Relaxed structures from a DFT study of CH3CHOH adsorbed on Rh(111) precovered with 3.0 CH2CHCH2 per nm²

They can include metastable forms and reference structures, such as a clean host or a free molecule. Learned potentials proposed many of the starting structures, and made any amorphous part.

A slab (C11H20ORh64), relaxed in rev-vdW-DF2 with the first 32 atoms held:
96
Lattice="10.7803 0 0 -5.3901 9.336 0 0 0 22.5" pbc="T T F"
Rh 0 1.556 6
Rh 2.695 1.556 6
Rh 5.39 1.556 6
Rh 8.085 1.556 6
Rh -1.347 3.89 6
Rh 1.347 3.89 6
Rh 4.043 3.89 6
Rh 6.738 3.89 6
Rh -2.695 6.224 6
Rh 0 6.224 6
Rh 2.695 6.224 6
Rh 5.39 6.224 6
Rh -4.043 8.558 6
Rh -1.348 8.558 6
Rh 1.348 8.558 6
Rh 4.043 8.558 6
Rh 1.347 0.778 8.2
Rh 4.043 0.778 8.2
Rh 6.738 0.778 8.2
Rh 9.433 0.778 8.2
Rh 0 3.112 8.2
Rh 2.695 3.112 8.2
Rh 5.39 3.112 8.2
Rh 8.085 3.112 8.2
Rh -1.347 5.446 8.2
Rh 1.347 5.446 8.2
Rh 4.043 5.446 8.2
Rh 6.738 5.446 8.2
Rh -2.695 7.78 8.2
Rh 0 7.78 8.2
Rh 2.695 7.78 8.2
Rh 5.39 7.78 8.2
Rh -0.009 4.668 10.34
Rh 0.004 0.005 10.368
Rh 5.38 0.007 10.4
Rh 8.081 0.012 10.361
Rh 1.339 2.326 10.37
Rh 4.051 2.334 10.388
Rh 6.735 2.336 10.389
Rh 9.425 2.332 10.39
Rh -2.701 4.681 10.375
Rh 2.702 4.68 10.361
Rh 5.392 4.679 10.356
Rh -1.359 7.013 10.384
Rh 1.356 7.014 10.381
Rh 4.04 7.006 10.391
Rh 6.729 6.998 10.397
Rh -2.693 9.329 10.364
Rh 2.683 1.562 12.515
Rh -1.341 3.888 12.504
Rh 1.326 3.909 12.483
Rh 4.018 3.891 12.495
Rh 6.728 3.924 12.497
Rh 0.014 6.212 12.498
Rh -4.074 8.574 12.502
Rh 1.34 8.559 12.503
Rh 4.035 8.605 12.512
Rh 8.077 1.572 12.623
Rh 5.355 6.235 12.636
Rh -1.365 8.545 12.624
Rh 0.02 1.56 12.731
Rh 5.374 1.587 12.732
Rh -2.684 6.209 12.729
Rh 2.669 6.237 12.733
C 6.272 1.216 14.738
C 7.66 1.656 14.688
H 1.637 1.991 14.663
H 0.089 3.678 14.697
C 3.501 5.718 14.722
C 4.883 6.19 14.7
C -2.602 7.105 14.74
C -1.566 8.135 14.691
C 0.536 1.801 14.765
C 5.158 2.099 14.802
C -2.335 5.712 14.795
C 2.371 6.578 14.824
H 3.339 4.647 14.911
H 6.101 0.162 14.983
H 7.844 2.687 15.019
H 5.357 3.159 14.997
H -1.31 5.387 14.997
H -3.615 7.429 14.989
H -0.582 7.787 15.038
H 8.368 0.956 15.144
H 4.998 7.217 15.073
H 2.538 7.63 15.084
H 4.208 1.74 15.206
H 7.68 5.033 15.181
H 5.601 5.498 15.159
H 1.424 6.164 15.181
H -1.861 9.082 15.162
O -0.1 2.93 15.316
H -4.455 9.118 15.347
H 10.046 0.289 15.695
C 0.313 0.622 15.677
H 0.601 0.891 16.71

A slab (C11H20ORh64), relaxed in rev-vdW-DF2 with the first 32 atoms held:
96
Lattice="10.7803 0 0 -5.3901 9.336 0 0 0 22.5" pbc="T T F"
Rh 0 1.556 6
Rh 2.695 1.556 6
Rh 5.39 1.556 6
Rh 8.085 1.556 6
Rh -1.347 3.89 6
Rh 1.347 3.89 6
Rh 4.043 3.89 6
Rh 6.738 3.89 6
Rh -2.695 6.224 6
Rh 0 6.224 6
Rh 2.695 6.224 6
Rh 5.39 6.224 6
Rh -4.043 8.558 6
Rh -1.348 8.558 6
Rh 1.348 8.558 6
Rh 4.043 8.558 6
Rh 1.347 0.778 8.2
Rh 4.043 0.778 8.2
Rh 6.738 0.778 8.2
Rh 9.433 0.778 8.2
Rh 0 3.112 8.2
Rh 2.695 3.112 8.2
Rh 5.39 3.112 8.2
Rh 8.085 3.112 8.2
Rh -1.347 5.446 8.2
Rh 1.347 5.446 8.2
Rh 4.043 5.446 8.2
Rh 6.738 5.446 8.2
Rh -2.695 7.78 8.2
Rh 0 7.78 8.2
Rh 2.695 7.78 8.2
Rh 5.39 7.78 8.2
Rh -0.003 0.005 10.38
Rh 2.685 0.006 10.386
Rh 5.375 0.002 10.377
Rh -1.346 2.343 10.381
Rh 1.347 2.343 10.372
Rh 4.032 2.341 10.377
Rh 6.738 2.33 10.391
Rh -0.004 4.666 10.378
Rh 2.7 4.668 10.377
Rh 5.381 4.676 10.387
Rh 8.075 4.672 10.375
Rh -4.045 7.01 10.376
Rh -1.353 6.998 10.372
Rh 1.351 6.986 10.357
Rh 4.045 7.008 10.387
Rh 2.698 9.333 10.374
Rh 5.357 1.529 12.512
Rh -0.015 1.598 12.494
Rh -2.71 6.234 12.49
Rh 2.716 6.246 12.498
Rh 1.317 8.544 12.504
Rh 2.65 1.579 12.604
Rh 8.051 1.562 12.554
Rh -1.387 3.918 12.631
Rh 1.363 3.92 12.614
Rh 4.038 3.862 12.602
Rh 6.711 3.912 12.607
Rh 0.003 6.216 12.601
Rh 5.397 6.262 12.628
Rh -1.349 8.535 12.626
Rh -4.04 8.568 12.616
Rh 4 8.605 12.701
C 2.073 1.162 14.611
H 9.323 1.753 14.644
C 4.736 3.514 14.589
C 5.942 4.336 14.604
C -1.238 4.586 14.643
C 1.259 4.596 14.623
C 0.011 5.356 14.598
C -3.239 9.04 14.607
C 5.776 5.791 14.663
C -1.907 8.435 14.663
C 3.644 9.114 14.69
O 8.544 1.159 14.759
H 1.085 1.56 14.884
H 4.909 2.458 14.852
H 2.14 5.18 14.921
H -2.118 5.162 14.961
H 6.648 6.336 15.047
H 0.017 6.364 15.048
H -1.885 7.407 15.043
H 1.629 8.352 14.961
H -4.077 8.475 15.049
H 2.877 1.691 15.146
H 3.857 3.919 15.117
H 6.85 3.895 15.05
H 4.845 6.136 15.141
H -1.127 9.059 15.129
H -1.17 3.649 15.224
H 1.221 3.631 15.155
H 4.632 9.082 15.183
H 2.923 7.221 15.437
C 2.628 8.28 15.434
H 2.533 8.627 16.479

A slab (C11H20ORh64), relaxed in rev-vdW-DF2 with the first 32 atoms held:
96
Lattice="10.7803 0 0 -5.3901 9.336 0 0 0 22.5" pbc="T T F"
Rh 0 1.556 6
Rh 2.695 1.556 6
Rh 5.39 1.556 6
Rh 8.085 1.556 6
Rh -1.347 3.89 6
Rh 1.347 3.89 6
Rh 4.043 3.89 6
Rh 6.738 3.89 6
Rh -2.695 6.224 6
Rh 0 6.224 6
Rh 2.695 6.224 6
Rh 5.39 6.224 6
Rh -4.043 8.558 6
Rh -1.348 8.558 6
Rh 1.348 8.558 6
Rh 4.043 8.558 6
Rh 1.347 0.778 8.2
Rh 4.043 0.778 8.2
Rh 6.738 0.778 8.2
Rh 9.433 0.778 8.2
Rh 0 3.112 8.2
Rh 2.695 3.112 8.2
Rh 5.39 3.112 8.2
Rh 8.085 3.112 8.2
Rh -1.347 5.446 8.2
Rh 1.347 5.446 8.2
Rh 4.043 5.446 8.2
Rh 6.738 5.446 8.2
Rh -2.695 7.78 8.2
Rh 0 7.78 8.2
Rh 2.695 7.78 8.2
Rh 5.39 7.78 8.2
Rh 2.687 0.004 10.362
Rh 5.367 0.004 10.39
Rh 8.091 0.002 10.365
Rh 1.342 2.333 10.384
Rh 4.054 2.325 10.377
Rh 6.739 2.338 10.372
Rh 9.425 2.326 10.387
Rh -2.695 4.673 10.403
Rh -0.003 4.664 10.366
Rh 2.679 4.671 10.412
Rh 5.385 4.669 10.361
Rh -4.04 7.005 10.358
Rh -1.359 7.006 10.38
Rh 1.337 7.013 10.353
Rh 4.046 7.011 10.364
Rh -5.389 9.333 10.399
Rh 2.707 1.552 12.504
Rh 8.108 1.557 12.547
Rh -1.362 3.905 12.509
Rh 4.02 3.899 12.504
Rh 0.014 6.223 12.504
Rh 2.692 6.225 12.545
Rh 5.382 6.23 12.499
Rh 1.331 8.544 12.479
Rh -4.074 8.569 12.517
Rh -0.005 1.54 12.62
Rh 6.7 3.934 12.601
Rh -2.684 6.214 12.622
Rh 5.409 1.584 12.687
Rh 1.343 3.876 12.727
Rh 4.02 8.517 12.715
Rh -1.344 8.571 12.656
C 6.58 1.225 14.493
H 1.788 7.308 14.51
H 7.669 1.494 14.562
C 6.258 3.691 14.647
C 0.153 1.848 14.697
C 5.698 2.337 14.698
C 0.437 3.279 14.724
C -2.572 6.365 14.724
C -2.526 7.798 14.654
C 3.633 8.055 14.71
H -3.484 8.334 14.731
C 1.745 3.824 14.827
O 2.678 6.95 14.77
C -1.339 8.576 14.775
H -0.414 3.947 14.915
H 6.37 0.265 14.967
H 5.578 4.467 15.024
H 3.936 0.267 15.134
H 0.981 1.224 15.064
H -0.809 1.566 15.145
H 2.566 3.134 15.056
H 7.26 3.772 15.099
H -1.658 5.88 15.093
H 7.293 5.938 15.134
H 5.337 6.776 15.093
H 3.147 8.944 15.144
H 4.746 2.18 15.216
H 1.885 4.837 15.209
H -0.458 8.052 15.164
C 4.806 7.626 15.555
H 5.509 8.458 15.68
H 4.459 7.309 16.555

A slab (C11H20ORh64), relaxed in rev-vdW-DF2 with the first 32 atoms held:
96
Lattice="10.7803 0 0 -5.3901 9.336 0 0 0 22.5" pbc="T T F"
Rh 0 1.556 6
Rh 2.695 1.556 6
Rh 5.39 1.556 6
Rh 8.085 1.556 6
Rh -1.347 3.89 6
Rh 1.347 3.89 6
Rh 4.043 3.89 6
Rh 6.738 3.89 6
Rh -2.695 6.224 6
Rh 0 6.224 6
Rh 2.695 6.224 6
Rh 5.39 6.224 6
Rh -4.043 8.558 6
Rh -1.348 8.558 6
Rh 1.348 8.558 6
Rh 4.043 8.558 6
Rh 1.347 0.778 8.2
Rh 4.043 0.778 8.2
Rh 6.738 0.778 8.2
Rh 9.433 0.778 8.2
Rh 0 3.112 8.2
Rh 2.695 3.112 8.2
Rh 5.39 3.112 8.2
Rh 8.085 3.112 8.2
Rh -1.347 5.446 8.2
Rh 1.347 5.446 8.2
Rh 4.043 5.446 8.2
Rh 6.738 5.446 8.2
Rh -2.695 7.78 8.2
Rh 0 7.78 8.2
Rh 2.695 7.78 8.2
Rh 5.39 7.78 8.2
Rh 5.388 0.001 10.386
Rh 8.076 0.004 10.364
Rh 10.77 0.001 10.392
Rh 1.334 2.336 10.361
Rh 4.036 2.328 10.37
Rh 6.727 2.331 10.355
Rh 9.423 2.339 10.383
Rh -2.685 4.687 10.405
Rh -0.019 4.664 10.378
Rh 2.695 4.675 10.42
Rh 5.398 4.668 10.354
Rh -4.043 7.006 10.381
Rh -1.351 7.003 10.366
Rh 1.339 7.003 10.39
Rh 4.034 6.997 10.365
Rh -2.704 9.33 10.359
Rh 8.047 1.53 12.498
Rh 2.673 1.554 12.501
Rh 1.336 3.894 12.504
Rh 6.726 3.905 12.483
Rh -0.032 6.214 12.504
Rh 5.369 6.207 12.498
Rh -1.354 8.589 12.49
Rh 4.04 8.559 12.499
Rh 0.004 1.552 12.618
Rh 4.027 3.887 12.559
Rh -4.062 8.556 12.613
Rh 1.317 8.57 12.631
Rh 5.357 1.593 12.704
Rh -1.371 3.844 12.748
Rh 2.673 6.227 12.713
Rh -2.696 6.258 12.762
H 5.46 4.07 14.54
C -0.027 1.917 14.688
C 5.116 2.116 14.702
C 8.673 3.321 14.706
C 2.638 7.385 14.707
C -4.062 8.157 14.682
C 1.535 8.334 14.709
H 8.128 2.365 14.764
C -0.688 3.224 14.762
O 4.681 3.507 14.788
C 2.479 5.977 14.823
C -2.026 6.672 14.762
C -3.439 6.832 14.765
H -1.427 7.588 14.836
H 3.644 7.797 14.865
H 3.103 1.413 15.034
H -0.628 1.089 15.096
H 0.996 1.909 15.082
H -0.109 4.07 15.149
H 1.482 5.604 15.085
H 6.717 6.001 15.116
H 0.6 7.932 15.123
H 5.69 8.191 15.062
H -3.454 8.964 15.11
H 1.784 9.319 15.125
H 6.119 2.045 15.156
H 8.146 4.147 15.186
H 3.302 5.367 15.199
H -1.56 5.807 15.234
H 4.379 0.259 15.507
C 4.105 1.321 15.489
H 4.045 1.693 16.529

A slab (C11H20ORh64), relaxed in rev-vdW-DF2 with the first 32 atoms held:
96
Lattice="10.7803 0 0 -5.3901 9.336 0 0 0 22.5" pbc="T T F"
Rh 0 1.556 6
Rh 2.695 1.556 6
Rh 5.39 1.556 6
Rh 8.085 1.556 6
Rh -1.347 3.89 6
Rh 1.347 3.89 6
Rh 4.043 3.89 6
Rh 6.738 3.89 6
Rh -2.695 6.224 6
Rh 0 6.224 6
Rh 2.695 6.224 6
Rh 5.39 6.224 6
Rh -4.043 8.558 6
Rh -1.348 8.558 6
Rh 1.348 8.558 6
Rh 4.043 8.558 6
Rh 1.347 0.778 8.2
Rh 4.043 0.778 8.2
Rh 6.738 0.778 8.2
Rh 9.433 0.778 8.2
Rh 0 3.112 8.2
Rh 2.695 3.112 8.2
Rh 5.39 3.112 8.2
Rh 8.085 3.112 8.2
Rh -1.347 5.446 8.2
Rh 1.347 5.446 8.2
Rh 4.043 5.446 8.2
Rh 6.738 5.446 8.2
Rh -2.695 7.78 8.2
Rh 0 7.78 8.2
Rh 2.695 7.78 8.2
Rh 5.39 7.78 8.2
Rh 1.349 2.342 10.34
Rh 5.396 0.005 10.411
Rh 4.05 2.341 10.385
Rh 6.723 2.337 10.362
Rh 9.421 2.347 10.368
Rh -0.007 4.671 10.383
Rh 2.7 4.677 10.386
Rh 5.381 4.678 10.399
Rh 8.078 4.666 10.368
Rh -1.341 7.004 10.366
Rh 1.338 7.002 10.376
Rh 4.046 6.997 10.36
Rh 6.734 7.005 10.39
Rh -2.698 9.325 10.377
Rh 2.684 9.328 10.385
Rh 5.391 9.328 10.356
Rh 0.01 1.564 12.481
Rh 2.665 1.551 12.494
Rh 8.078 1.565 12.513
Rh 1.323 3.878 12.504
Rh 6.747 3.906 12.501
Rh -2.676 6.206 12.514
Rh 2.707 6.228 12.515
Rh -1.361 8.568 12.512
Rh 4.043 8.594 12.494
Rh 5.376 1.581 12.64
Rh -0.024 6.22 12.601
Rh 5.402 6.253 12.627
Rh -1.365 3.871 12.722
Rh 4 3.9 12.737
Rh -4.035 8.576 12.731
Rh 1.361 8.561 12.715
C 1.499 7.253 14.62
C 5.179 2.016 14.701
H 8.809 2.322 14.671
H 0.321 2.583 14.679
C 0.309 6.426 14.674
H 2.477 6.735 14.679
C 5.578 6.7 14.691
C 5.864 8.134 14.715
C -1.469 3.322 14.754
C 4.731 3.403 14.75
C 3.367 3.795 14.794
C -3.605 8.674 14.824
C 1.496 8.658 14.837
H 5.018 8.811 14.9
H 2.61 3.024 14.975
H 5.478 4.154 15.014
H 4.442 1.288 15.075
H 6.175 1.866 15.137
H 0.451 5.408 15.056
H 6.41 6.09 15.068
H -0.565 6.934 15.107
H -2.781 8.002 15.09
H 2.423 9.149 15.149
H 1.907 0.367 15.176
H 3.104 4.773 15.204
H 4.623 6.426 15.157
O -0.179 3.165 15.306
H 7.46 4.224 15.337
H 0.584 9.084 15.259
H -1.905 5.262 15.64
C -2.271 4.226 15.656
H -2.219 3.859 16.698

A slab (C9H15Rh64), relaxed in rev-vdW-DF2 with the first 32 atoms held:
88
Lattice="10.7803 0 0 -5.3901 9.336 0 0 0 22.5" pbc="T T F"
Rh 0 1.556 6
Rh 2.695 1.556 6
Rh 5.39 1.556 6
Rh 8.085 1.556 6
Rh -1.347 3.89 6
Rh 1.347 3.89 6
Rh 4.043 3.89 6
Rh 6.738 3.89 6
Rh -2.695 6.224 6
Rh 0 6.224 6
Rh 2.695 6.224 6
Rh 5.39 6.224 6
Rh -4.043 8.558 6
Rh -1.348 8.558 6
Rh 1.348 8.558 6
Rh 4.043 8.558 6
Rh 1.347 0.778 8.2
Rh 4.043 0.778 8.2
Rh 6.738 0.778 8.2
Rh 9.433 0.778 8.2
Rh 0 3.112 8.2
Rh 2.695 3.112 8.2
Rh 5.39 3.112 8.2
Rh 8.085 3.112 8.2
Rh -1.347 5.446 8.2
Rh 1.347 5.446 8.2
Rh 4.043 5.446 8.2
Rh 6.738 5.446 8.2
Rh -2.695 7.78 8.2
Rh 0 7.78 8.2
Rh 2.695 7.78 8.2
Rh 5.39 7.78 8.2
Rh -0.009 4.673 10.345
Rh 5.379 0.005 10.399
Rh 8.072 0.009 10.36
Rh 1.352 2.334 10.358
Rh 4.059 2.332 10.393
Rh 6.729 2.337 10.386
Rh 9.41 2.337 10.373
Rh -2.706 4.688 10.376
Rh 2.698 4.679 10.37
Rh 5.387 4.676 10.36
Rh -1.361 7.013 10.386
Rh 1.353 7.013 10.382
Rh 4.034 6.998 10.387
Rh 6.73 6.994 10.398
Rh -2.689 9.326 10.367
Rh 5.392 9.326 10.356
Rh -0.005 1.563 12.521
Rh 2.666 1.561 12.523
Rh -1.343 3.884 12.506
Rh 1.32 3.877 12.508
Rh 4.015 3.885 12.503
Rh 6.729 3.924 12.498
Rh 0.009 6.204 12.499
Rh -4.082 8.582 12.51
Rh 1.338 8.556 12.504
Rh 4.034 8.596 12.506
Rh 8.087 1.575 12.627
Rh 5.351 6.236 12.633
Rh -1.365 8.551 12.62
Rh 5.382 1.586 12.736
Rh -2.688 6.214 12.724
Rh 2.659 6.228 12.72
C 6.346 1.185 14.743
C 7.741 1.608 14.704
C 3.502 5.729 14.712
C 4.868 6.244 14.694
C -2.609 7.158 14.735
C -1.538 8.149 14.688
C 5.243 2.083 14.811
C -2.387 5.755 14.8
C 2.342 6.548 14.811
H 3.376 4.653 14.899
H 6.157 0.131 14.973
H 7.926 2.635 15.048
H 5.459 3.141 15.006
H -1.372 5.391 14.998
H 4.954 7.284 15.043
H -3.61 7.534 14.968
H -0.564 7.767 15.027
H 8.453 0.893 15.136
H 2.472 7.603 15.079
H 4.29 1.739 15.221
H 7.604 5.104 15.183
H 5.602 5.582 15.173
H 1.408 6.097 15.156
H -1.802 9.106 15.155
